{"formula": "YRhIrGe2", "sg": "P4/nmm, No. 129", "xc": "r2SCAN meta-GGA", "perceptual lightness L*": 74, "colour parameter a*": 0.00, "b* value": 3, "chroma C*": 3}
{"formula": "Mg14ZrBi", "sg": "P-6m2", "xc": "r2SCAN meta-GGA", "perceptual lightness L*": 89, "colour parameter a*": 0.00, "b* value": -2, "chroma C*": 2}